Computed values

When a free-standing 2D crystal of MnTi2Te6 is calculated with DFT-PBEsol, the density of electronic states g(E) within roughly 0.4 eV on either side of the Fermi level is 0.532 states/eV per atom, the spin polarization near the Fermi level is -17.18 % and the largest atomic spin magnetic moment is 2.714 μ_B. We ran hybrid DFT (HSE06) on V_Fe^{0} in Al2Co3Fe (P4/mmm, no. 123) (24-atom cell) and found that its density of electronic states g(E) within roughly 0.4 eV on either side of the Fermi level is 0.291 states/eV per atom, its spin polarization near the Fermi level is -27.46 %, its total spin magnetic moment of the cell is 18.97 μ_B and its largest atomic spin magnetic moment is 3.213 μ_B. When N_Ga^{0} in GaRuSr2N (P4/mmm, no. 123) (30-atom cell) is calculated with DFT (r2SCAN), the density of electronic states g(E) within roughly 0.4 eV on either side of the Fermi level is 0.499 states/eV per atom. When V_La^{0} in Sn3RhLa (I4mm, no. 107) (25-atom cell) is calculated with optB88-vdW, the density of electronic states g(E) within roughly 0.4 eV on either side of the Fermi level is 0.385 states/eV per atom. We ran DFT (LDA) on Ta_Hf (site 2 of 4) in In2TiHf9 (P4/mmm, no. 123) (1 in 18) and found that its density of electronic states g(E) within roughly 0.4 eV on either side of the Fermi level is 1.117 states/eV per atom. We ran hybrid DFT (HSE06) on AlAgMg6 (Fmmm, no. 69) and found that its density of electronic states g(E) within roughly 0.4 eV on either side of the Fermi level is 0.329 states/eV per atom. When Cu_Ni in Al4Ni2RhIr (P4/mmm, no. 123) (1 in 8) is calculated with HISS, the density of electronic states g(E) within roughly 0.4 eV on either side of the Fermi level is 0.239 states/eV per atom. When TiZrN (C2/m, no. 12) is calculated with vdW-DF2, the density of electronic states g(E) within roughly 0.4 eV on either side of the Fermi level is 0.781 states/eV per atom. We ran HISS on La_Mg^{0} in Au2PdLa3Mg3 (P31m, no. 157) (54-atom cell) and found that its density of electronic states g(E) within roughly 0.4 eV on either side of the Fermi level is 0.698 states/eV per atom. We ran rev-vdW-DF2 on 1T-NbS2 and found that its density of electronic states g(E) within roughly 0.4 eV on either side of the Fermi level is 0.522 states/eV per atom. We ran N12 on V_Zr^{0} in NiCoZr4 (I422, no. 97) (24-atom cell) and found that its density of electronic states g(E) within roughly 0.4 eV on either side of the Fermi level is 1.245 states/eV per atom. When BaMo2O6 (P-31m) is calculated with DFT (r2SCAN) (remark: doubtful: the average over energy may be far from the value at the Fermi level itself, and can even change the other way), the density of electronic states g(E) within roughly 0.4 eV on either side of the Fermi level is 0.339 states/eV per atom. We ran hybrid DFT (HSE06) on V_Ta^{0} (site 1 of 2) in W4NbTa3 (Pmmm, no. 47) (32-atom cell) and found that its density of electronic states g(E) within roughly 0.4 eV on either side of the Fermi level is 0.657 states/eV per atom. We ran TM on V_Si^{0} (site 5 of 15) in SnSi15 (P3m1, no. 156) (64-atom cell) and found that its density of electronic states g(E) within roughly 0.4 eV on either side of the Fermi level is 0.101 states/eV per atom. We ran vdW-DF2 on LaZrSi (P4/nmm) and found that its density of electronic states g(E) within roughly 0.4 eV on either side of the Fermi level is 1.216 states/eV per atom. When Ta_Ti (next to 8 Ir and 4 Ti) in Ir6MnTi5 (P2/m, no. 10) (1 in 10) is calculated with r²SCAN+rVV10 (remark: not the ground state), the density of electronic states g(E) within roughly 0.4 eV on either side of the Fermi level is 0.623 states/eV per atom, the spin polarization near the Fermi level is -6.79 %, the total spin magnetic moment of the cell is 8.679 μ_B and the largest atomic spin magnetic moment is 3.974 μ_B.